The (110) facet of orthorhombic Zr$_2$S (Pnnm) (Zr$_2$S termination above Zr) was studied in r²SCAN, where its electron work function equals 3.77 eV.
The (111) surface of NiCo5S8 (F-43m) (ending in Co over Ni) was studied in r²SCAN, where its electron work function equals 4.11 eV.
The (100) surface of cubic Laves phase YCo2 (Fd-3m) (ending in Y over 2 Co) was studied in r²SCAN, where its electron work function equals 2.73 eV.
The (10$\bar{1}$1) facet of hexagonal NiGe (P6$_3$/mmc) (half a layer of Ni termination above Ge) was studied in r²SCAN, where its electron work function equals 4.53 eV.
Within r²SCAN, the (001) facet of sigma-phase AlTa$_2$ (4 Ta termination above Ta$_6$Al$_5$) is found to have an electron work function of 3.58 eV.
The (021) facet of orthorhombic Fe$_2$Y$_5$Te$_2$ (Cmcm) (Y termination above Y and YTe) was studied in r2SCAN+rVV10, where its electron work function equals 2.87 eV.
Within r²SCAN, the (101) surface of LaNiSi (I41md) (ending in La over Ni) is found to have an electron work function of 2.48 eV.
The (100) facet of tetragonal ZnAgYCa (P4mm) (CaY termination above AgZn) was studied in r²SCAN, where its electron work function equals 3.11 eV.